Simulation summary

Ag2ZnCl4 [Ama2] was studied in vdW-DF2, where its hole eff. mass (directional harmonic avg.) equals 2.348 mₑ.